Simulation summary

## Fe7O9F3 in No. 1
r2SCAN+U results
mean atomic volume: 11 A^3/atom